Simulation summary

[In(C<sub>2</sub>H<sub>2</sub>O<sub>2</sub>S)(H<sub>2</sub>O)<sub>4</sub>]⁺ dissolved in water, distorted octahedral, singlet, ligand bound by 1 carboxyl O and 1 thiol S; ligand, in any protonation state: thioglycolate by ωB97M-V/SMD//B3LYP-D4 with no outer waters -> partial charge on In from IAO population analysis 1.44 e, intrinsic atomic orbital charge on the thioglycolate ligand -1.12 e, mean IAO partial charge on the H₂O ligands 0.17 e, IAO partial charge of the most positively charged hydrogen atom 0.443 e